Calculated properties

SiSeS, sheet by hybrid DFT (HSE06) -> calculated Eg 4.0 eV
CdZn₂Te₃ (cadmium zinc telluride) in P3m1, trigonal, (112̄0) surface, 8.9 Å thick layer by HSE06@PBE -> calculated Eg 2.3 eV
AlAs₂Ga₂P (0 1 0) in Cm, monoclinic, 7.9 Å thick layer by DFT (r2SCAN) -> calculated Eg 1.4 eV
Al2InGaTeSe3 in Cm by HSEsol -> calculated Eg 1.6 eV